DFT results

(11-20) theta-TaN surface in P-6m2, film thickness 10.2 Å by DFT-PBE (remark: doubtful: it includes the strain energy of another functional's geometry) → surface energy 3.13 J/m²
(100) rutile GeO2 surface, film thickness 9.0 Å by DFT-HSE06 → ionization potential 9.80 eV
Sr4AlTaO8 in C2/m by DFT-PBE → formation energy -2.96 eV per atom
ordered W0.5Mo0.5S2 in Pmmn, two-dimensional (2D) nanosheet, 2-layer stack by rev-vdW-DF2 → hole mass (harmonic mean over directions) 1.097 m_e
(001) B20 MnSi surface, film thickness 4.5 Å by BLYP (remark: doubtful: it includes the strain energy of another functional's geometry) → surface energy 1.40 J/m²
(001) Ta2VC3 surface in Immm, film thickness 4.6 Å by DFT (LDA) → surface energy 4.13 J/m²
(110) Ti2HgSn surface in Pmmm, film thickness 9.7 Å by DFT-PBEsol → mean distance to the nearest neighbour 2.863 Å, distance between the film's outermost nuclei 8.035 Å, shortest distance between two atoms 2.830 Å
cryolite-type Na3ScCl6, point defect Zr(Sc), 1 in every 4 substituted by DFT-PBE → substitution energy 2.03 eV